Within rev-vdW-DF2, HCOO(ads) on Ru(10-15) (1.35 nm² cell) is found to have a coverage-dependent average formation energy per adsorbate, θ = 8.9 nm⁻², relative to H₂O, CH₄ and H₂ in the gas phase of 0.95 eV.
wurtzite AlN doped with La (16.7% of all cation sites), with the dopants filling adjacent c-planes in sequence (stress-free, Al40La8N48 cell, single domain) was studied in DFT (LDA) (remark: the same calculation in r2SCAN+rVV10 missed its lab check; uncertain, as one strain is very soft), where its piezo coefficient d33 equals 8.7 pm/V, its piezo coefficient d31 equals -3.7 pm/V and its piezo coefficient d15 equals -39.2 pm/V.
Within DFT (r2SCAN), wurtzite GaN with Mg on 25% of the cation sites and Ti on 25% of the cation sites (stress-free, one quasi-random Ga24Mg12Ti12N48 cell) (remark: not checked against measurements) is found to have a kt² of 5.5 %.
Within RPBE//rev-vdW-DF2, the surface dissociation step HCO* + * → CO* + H* on Al/Co-terminated CoAl(110) (remark: the saddle is mainly another motion than the bond's breaking) is found to have an activation energy from the adsorbed reactant of 0.56 eV.